First-principles data

According to RPBE//rev-vdW-DF2, Hf(NH3)F4(a) → HfF4(a) + NH3(a), HfN(100), Hf/N termination has an activation barrier from the adsorbed reactant of 0.85 eV.
At the r²SCAN level, an extra Rh atom in amorphous La2Si2O7 (charge -1, mean over cells' lowest sites) (remark: a learned potential made the glass) shows a Bader charge of Rh of -0.34 e and a net spin moment of 0.0 μB.